Calculated properties

Calculations on a substitutional N impurity at the O site (NO) in HZO (HfZrO4) (Pc, monoclinic) (O site, 2 Hf + 1 Zr neighbours at a mean 2.11 Å, net moment 1 μB at charge +2 and 0 μB at charge +1, metastable form at charge +1) with HISS (remark: the host also self-traps holes; such barriers missed their lab check, and real ones can be far lower) yield a classical hole capture barrier at charge +1 from the configuration coordinate diagram of 0.40 eV and a Marcus-theory energy barrier to hole capture, initial charge +1 of 0.41 eV.
Calculations on the W-H pair (W_Hf–H_i) in monoclinic hafnium oxide (net magnetization 1 μB (q = +2), 2 μB (q = +1), metastable geometry for q = +1) with DD-r²SCAN (remark: the pair isn't bound at some charges; from an extrapolated curve; such barriers missed their lab check, and real ones can be far lower) yield a classical activation energy for electron capture at charge +2, from the CC diagram of 0.96 eV.